1. aqueous reaction of H3PO4 with Si(NH2)2(OH)–NHSiH3 (a molecular model of silicon nitride) to cleave the Si–N linkage, 6 additional explicit water molecules, 1 M etchant, associative mechanism: ωB97M-V/C-PCM//B3LYP-D4 (remark: this method missed its lab check; probably overstates the barrier, as another protonated group would leave first; another path, with a much lower barrier, may be taken instead; ωB97M-V's Si-N barriers are far below those from measured etch rates) Gibbs energy barrier at 25 °C (largest rise from the reactants or any minimum reached first) 38.5 kJ/mol, log10 of the Eyring rate per bond in s⁻¹ (25 °C, 1 mol/L of etchant) 6.1
2. the aqueous cleavage of the Si-Br bond of SiH2(SiH3)-Br (a cluster model of silicon after a halogen's etch) by HF2⁻, 3 further explicit waters, etchant at 1 mol/L, associative path: DLPNO-CCSD(T)/CBS//B3LYP-D4 plus ωB97M-V/SMD solvation (remark: this method missed its lab check; rough, as its top isn't a saddle) Gibbs energy barrier at 25 °C (largest rise from the reactants or any minimum reached first) 27.0 kJ/mol, log10 of the Eyring rate per bond in s⁻¹ (25 °C, 1 mol/L of etchant) 8.1
3. oxidation of the Si–C bond in Si(OSiH3)2(OH)-CH3 (a cluster model of a low-k organosilicate dielectric) by aqueous H2O2, 3 additional explicit water molecules, 1 M etchant, stepwise oxidation: PBE0-D3(BJ)/SMD//B3LYP-D4 (remark: this method missed its lab check) Gibbs energy barrier at 25 °C (largest rise from the reactants or any minimum reached first) 162.3 kJ/mol, log10 of the Eyring rate per bond in s⁻¹ (25 °C, 1 mol/L of etchant) -15.6
4. aqueous oxidation of the Si-H bond of SiH-H on an edge of a ten-atom cage cut from silicon and capped with H, as on a (100) face (a cluster model of silicon) by peracetic acid with HF, microsolvated by 3 additional waters, 1 M etchant with its components preassociated, oxidation in a single step: ωB97M-V/C-PCM//B3LYP-D4 (remark: this method missed its lab check) Gibbs energy barrier at 25 °C (largest rise from the reactants or any minimum reached first) 143.4 kJ/mol, log10 of the Eyring rate per bond in s⁻¹ (25 °C, 1 mol/L of preassociated etchant) -12.3
5. H3PO4-assisted hydrolysis of the Si-O bond in the Si(CH2CH2CF3)(CH3)2-OSiH3 cluster model of a silylated oxide or low-k film, in aqueous solution, extra explicit H2O: 3, etchant: 1 mol/L, pathway: direct, no adduct: r²SCAN-D4/SMD//B3LYP-D4 (remark: this method missed its lab check) Gibbs energy barrier at 25 °C (largest rise from the reactants or any minimum reached first) 104.8 kJ/mol, log10 of the Eyring rate per bond in s⁻¹ (25 °C, 1 mol/L of etchant) -5.6
6. the aqueous cleavage of the Ge-Ge bond of GeH(OH)2-GeH3 (a cluster model of germanium) by OH⁻ with N(CH3)4⁺, 3 further explicit waters, etchant at 1 mol/L, its parts already together, associative path: r²SCAN-D4/SMD//B3LYP-D4 (remark: this method missed its lab check; ωB97M-V's barriers for Ge and SiGe are far above those from measured etch rates) Gibbs energy barrier at 25 °C (largest rise from the reactants or any minimum reached first) 56.9 kJ/mol, log10 of the Eyring rate per bond in s⁻¹ (25 °C, 1 mol/L of preassociated etchant) 2.8
7. SiH2(GeH3)-H + CH3CO3H reaction in water (Si-H bond oxidation, SiGe cluster model), concerted oxidation pathway, an alternative to the lowest one located, 3 additional explicit waters, etchant concentration 1 mol/L: ωB97M-V/C-PCM//B3LYP-D4 (remark: this method missed its lab check) Gibbs energy barrier at 25 °C (largest rise from the reactants or any minimum reached first) 146.4 kJ/mol
8. low-k OSG hydrolysis in water with H3PO4 assisting (cluster Si(CH3)2F-OSiH3, Si-O bond broken), 3 additional explicit water molecules, 1 M etchant, associative mechanism: LC-ωPBE-D3(BJ)/SMD//B3LYP-D4 (remark: this method missed its lab check) Gibbs energy barrier at 25 °C (largest rise from the reactants or any minimum reached first) 86.0 kJ/mol, log10 of the Eyring rate per bond in s⁻¹ (25 °C, 1 mol/L of etchant) -2.3
9. hydrolysis of Si-O in the Si(OH)2-O linkage of the Si(OH)2O(SiH2O)2 ring (cluster model of strained SiO2) by water with NH3 assisting, in aqueous solution, 3 additional explicit water molecules, 1 M etchant, associative mechanism: ωB97M-V/SMD//B3LYP-D4 (remark: this method missed its lab check) Gibbs energy barrier at 25 °C (largest rise from the reactants or any minimum reached first) 50.4 kJ/mol, log10 of the Eyring rate per bond in s⁻¹ (25 °C, 1 mol/L of etchant) 4.0, log10 of the second-order Eyring rate constant per bond in L mol⁻¹ s⁻¹ (25 °C, dilute limit) 4.0
10. aqueous cleavage of the Si-O bond of Si(CH2OH)(OH)2-OSiH3 (a cluster model of a low-k film or a silane's monolayer) by OH⁻, 3 additional explicit water molecules, 1 M etchant, associative mechanism: ωB97M-V/SMD//B3LYP-D4 (remark: this method missed its lab check) Gibbs energy barrier at 25 °C (largest rise from the reactants or any minimum reached first) 47.6 kJ/mol, log10 of the Eyring rate per bond in s⁻¹ (25 °C, 1 mol/L of etchant) 4.4, log10 of the second-order Eyring rate constant per bond in L mol⁻¹ s⁻¹ (25 °C, dilute limit) 7.6
11. Si(SiH3)3-H + HF (Si-H cleavage in water, Si cluster model), microsolvated with 1 extra H2O, 1 mol·L⁻¹ etchant, adduct-free direct route: r²SCAN-D4/SMD//B3LYP-D4 (remark: this method missed its lab check) Gibbs energy barrier at 25 °C (largest rise from the reactants or any minimum reached first) 139.0 kJ/mol, log10 of the Eyring rate per bond in s⁻¹ (25 °C, 1 mol/L of etchant) -11.6
12. HF-induced splitting of Hf(OH)3-OHf(OH)3 (HfO2 model cluster) at its Hf–O bond under aqueous conditions, 1 M etchant, 6 more waters treated explicitly, bond from the metal to the incoming group forms first: PBE0-D3(BJ)/SMD//B3LYP-D4 (remark: this method missed its lab check; the metal has fewer neighbors than in many solids, so may react far more easily than its film; the metal may hold too few waters; ωB97M-V's barriers on metals are below measured ones; forms with a further bridge, which can be much lower, were left out) Gibbs energy barrier at 25 °C (largest rise from the reactants or any minimum reached first) 55.4 kJ/mol, log10 of the Eyring rate per bond in s⁻¹ (25 °C, 1 mol/L of etchant) 3.1
13. the aqueous cleavage of the Ge-Ge bond of Ge(OH)2-Ge on an edge of a ten-atom cage cut from germanium and capped with H, as on a (100) face (a cluster model of germanium) by F⁻, 3 further explicit waters, etchant at 1 mol/L, associative path: r²SCAN-D4/SMD//B3LYP-D4 (remark: this method missed its lab check; ωB97M-V's barriers for Ge and SiGe are far above those from measured etch rates) Gibbs energy barrier at 25 °C (largest rise from the reactants or any minimum reached first) 99.2 kJ/mol, log10 of the Eyring rate per bond in s⁻¹ (25 °C, 1 mol/L of etchant) -4.6
14. wet-etch step in which aqueous H3PO4 breaks the Ga-N bond of [Ga(OH)3-NH2]⁻ (model cluster for GaN at high pH), 1 M etchant, 3 more waters treated explicitly, bond from the metal to the incoming group forms first: LC-ωPBE-D3(BJ)/SMD//B3LYP-D4 (remark: this method missed its lab check; the metal has fewer neighbors than in many solids, so may react far more easily than its film; the metal may hold too few waters; ωB97M-V's barriers on metals are below measured ones) Gibbs energy barrier at 25 °C (largest rise from the reactants or any minimum reached first) 34.3 kJ/mol, log10 of the Eyring rate per bond in s⁻¹ (25 °C, 1 mol/L of etchant) 6.8
15. the aqueous cleavage of the Si-O bond of Si(OH)3-OSi(OSiH3)3 (a cluster model of SiO2) by H3PO4, 3 further explicit waters, etchant at 1 mol/L, an alternative to the lowest path found, associative path: PBE0-D3(BJ)/SMD//B3LYP-D4 (remark: this method missed its lab check) Gibbs energy barrier at 25 °C (largest rise from the reactants or any minimum reached first) 63.9 kJ/mol
16. HF-induced splitting of In(NH2)2(NH3)-NHIn(NH2)2(NH3) (InN model cluster) at its In–N bond under aqueous conditions, 1 M etchant, 3 more waters treated explicitly, bond from the metal to the incoming group forms first: ωB97M-V/C-PCM//B3LYP-D4 (remark: this method missed its lab check; the metal has fewer neighbors than in many solids, so may react far more easily than its film; the metal may hold too few waters; ωB97M-V's barriers on metals are below measured ones; forms with a further bridge, which can be much lower, were left out) Gibbs energy barrier at 25 °C (largest rise from the reactants or any minimum reached first) 46.6 kJ/mol, log10 of the Eyring rate per bond in s⁻¹ (25 °C, 1 mol/L of etchant) 4.6
17. rupture of the Zr–O linkage of Zr(OH)3-OZr(OH)3 (a molecular model of ZrO2) in water on attack by HO2⁻ (whose O–O linkage stays intact), 3 further explicit waters, etchant at 1 mol/L, a second alternative to the lowest path found, a path on which the metal first binds the new group: ωB97M-V/C-PCM//B3LYP-D4 (remark: this method missed its lab check; the metal has fewer neighbors than in many solids, so may react far more easily than its film; the metal may hold too few waters; ωB97M-V's barriers on metals are below measured ones; forms with a further bridge, which can be much lower, were left out) Gibbs energy barrier at 25 °C (largest rise from the reactants or any minimum reached first) 43.4 kJ/mol
18. oxidation of the Si-Si bond of SiH(OH)2-SiH3 (Si cluster model) by peracetic acid(aq) with HF(aq), 1 mol dm⁻³ preassociated etchant, 3 further water molecules treated explicitly, oxidation in more than one elementary step: ωB97M-V/SMD//B3LYP-D4 (remark: this method missed its lab check) Gibbs energy barrier at 25 °C (largest rise from the reactants or any minimum reached first) 69.9 kJ/mol, log10 of the Eyring rate per bond in s⁻¹ (25 °C, 1 mol/L of preassociated etchant) 0.5
19. acid hydrolysis of the Si–N bond in the silicon nitride cluster model Si(NH2)3-NH2 by H3O⁺ in aqueous solution, no added explicit water, 1 mol L⁻¹ etchant, alternative associative mechanism to the lowest-lying path found: ωB97M-V/C-PCM//B3LYP-D4 (remark: this method missed its lab check; with so few waters the barrier may be far off; ωB97M-V's Si-N barriers are far below those from measured etch rates) Gibbs energy barrier at 25 °C (largest rise from the reactants or any minimum reached first) 57.9 kJ/mol
20. Ge-Si bond breaking by H2O in the water-solvated Ge(SiH3)(OH)2-SiH3 cluster model of SiGe, 2 further explicit waters, in pure water, a second alternative to the lowest path found, direct path with no adduct: LC-ωPBE-D3(BJ)/SMD//B3LYP-D4 (remark: this method missed its lab check; ωB97M-V's barriers for Ge and SiGe are far above those from measured etch rates) Gibbs energy barrier at 25 °C (largest rise from the reactants or any minimum reached first) 177.3 kJ/mol
21. oxidative attack of H2SO5 on the Ge–Si bond of the GeH3–SiH3 cluster model of SiGe in water, microsolvated by 3 additional waters, 1 M etchant with its components preassociated, oxidation in a single step: ωB97M-V/C-PCM//B3LYP-D4 (remark: this method missed its lab check; ωB97M-V's barriers for Ge and SiGe are far above those from measured etch rates) Gibbs energy barrier at 25 °C (largest rise from the reactants or any minimum reached first) 151.4 kJ/mol, log10 of the Eyring rate per bond in s⁻¹ (25 °C, 1 mol/L of preassociated etchant) -13.7
22. Si-O bond breaking by aqueous NH4⁺ HF2⁻ etchant in the Si(CH3)2(OH)-OSiH3 cluster model of low-k carbon-doped oxide, reactants plus 3 explicit H2O, preformed etchant complex conc. 1 M, associative mechanism: ωB97M-V/SMD//B3LYP-D4 (remark: this method missed its lab check) Gibbs energy barrier at 25 °C (largest rise from the reactants or any minimum reached first) 73.0 kJ/mol, log10 of the Eyring rate per bond in s⁻¹ (25 °C, 1 mol/L of preassociated etchant) 0.0
23. HF-induced splitting of Ge(OH)3-OGe(OH)3 (GeO2 model cluster) at its Ge–O bond under aqueous conditions, +1 explicit H2O, [etchant] = 1 M, associative route: ωB97M-V/SMD//B3LYP-D4 (remark: this method missed its lab check) Gibbs energy barrier at 25 °C (largest rise from the reactants or any minimum reached first) 35.3 kJ/mol, log10 of the Eyring rate per bond in s⁻¹ (25 °C, 1 mol/L of etchant) 6.6, log10 of the second-order Eyring rate constant per bond in L mol⁻¹ s⁻¹ (25 °C, dilute limit) 6.6
24. Hf–O bond cleavage in Hf(OH)3-OHf(OH)3 (a cluster model of HfO2) by F⁻ in aqueous solution, 1 M etchant, 4 more waters treated explicitly, bond from the metal to the incoming group forms first: LC-ωPBE-D3(BJ)/SMD//B3LYP-D4 (remark: this method missed its lab check; the metal has fewer neighbors than in many solids, so may react far more easily than its film; the metal may hold too few waters; ωB97M-V's barriers on metals are below measured ones; forms with a further bridge, which can be much lower, were left out) Gibbs energy barrier at 25 °C (largest rise from the reactants or any minimum reached first) 59.3 kJ/mol, log10 of the Eyring rate per bond in s⁻¹ (25 °C, 1 mol/L of etchant) 2.4